With rev-vdW-DF2, we obtain for AlCp adsorbed on Al/Cu-terminated η2-CuAl(001) (axes b < c < a) a shortest bond from adsorbate Al to surface Al of 2.65 Å, a nearest surface Cu distance from adsorbate Al of 2.98 Å, a length of the longest Al-C bond within the adsorbed species of 2.48 Å and a length of the longest C-C bond within the adsorbed species of 1.43 Å.
Calculations on Al(CH3) adsorbed on Al-terminated D023-ZrAl3(110) with rev-vdW-DF2 yield a shortest bond from adsorbate Al to surface Al of 2.56 Å, an aluminum–carbon bond length in the adsorbate of 1.98 Å and a carbon–hydrogen bond length in the adsorbate of 1.10 Å.
Calculations on AlHI adsorbed on Al-terminated NiAl(100) with rev-vdW-DF2 (remark: some starts fell apart, so it may be short-lived) yield a shortest bond from adsorbate Al to surface Al of 2.68 Å, a nearest surface Al distance from adsorbate H of 1.70 Å, an aluminum–hydrogen bond length in the adsorbate of 1.79 Å and an aluminum–iodine bond length in the adsorbate of 2.52 Å.
With rev-vdW-DF2, we obtain for Al(N(CH₃)₂)3Cl(ads) on aluminum/ruthenium-terminated RuAl(110) a shortest bond from adsorbate Al to surface Al of 3.02 Å, a nearest surface Ru distance from adsorbate Al of 3.13 Å, a nearest surface Ru distance from adsorbate N of 2.24 Å, a nearest surface Al distance from adsorbate N of 2.10 Å, a length of the longest Al-N bond within the adsorbed species of 1.94 Å and a length of the longest C-N bond within the adsorbed species of 1.49 Å.